Calculated properties

Compound; expt.; Method; Remark; n-SBH [eV]; p-SBH [eV]
film of Gd₃Si₅ on InP(110); -; r2SCAN with HSE06 band edges; "this method failed a lab check: a barrier's change between two contacts on one III–V crystal; this method failed a lab check: a barrier's change between two nitrides or other such compounds on Si or Ge; 4f levels left out"; -0.0871; 1.42
Fm-3m Cu(110) on Pn-3m Cu2O(110); Cu on Cu2O: Schottky barrier for holes 0.7 eV (interface formed by partial thermal oxidation of Cu); r2SCAN+rVV10 with HSE06 band edges; this method failed a lab check: a barrier's change between two metals on one substrate; 0.891; 1.06
CuAl(001) deposited on NaInS₂(101̄4); -; r2SCAN+rVV10 with HSE06 band edges; this method failed a lab check: a barrier's change between two metals on one substrate; 0.405; 2.40
W₅Si₃(100) deposited on MgCN₂(011̄2); -; r2SCAN+rVV10 with HSE06 band edges; this method failed a lab check: a barrier's change between two metals on one substrate; 1.72; 3.30
WB₂(0001) deposited on AgAlSe₂(103); -; r2SCAN+rVV10 with HSE06 band edges; this method failed a lab check: a barrier's change between two metals on one substrate; 0.875; 1.44
film of Au on Ga₂AsP(001); -; r2SCAN with HSE06 band edges; "this method failed a lab check: a barrier's change between two contacts on one III–V crystal; this method failed a lab check: a barrier's change between two nitrides or other such compounds on Si or Ge"; 1.20; 0.612
TiGe₂(111) deposited on GdNbO₄(110); -; r2SCAN+rVV10 with HSE06 band edges; "this method failed a lab check: a barrier's change between two metals on one substrate; 4f levels left out"; 1.66; 3.52
Fm-3m YSe(100) on Pnma Sr3SiO(100); -; r2SCAN+rVV10 with HSE06 band edges; this method failed a lab check: a barrier's change between two metals on one substrate; 0.714; -0.0310